Compound  System  Theory  Remark  Segregation energy relative to a substitutional site in bulk Au (negative = favorable segregation) [eV]
Sn segregated at the Σ9 (221)[1-10] symmetric tilt grain boundary in fcc Au  solute swapped for an Au atom 2.5 Å from the plane of the boundary, one per 0.77 nm² of boundary area  r2SCAN  this method missed its lab check  -0.27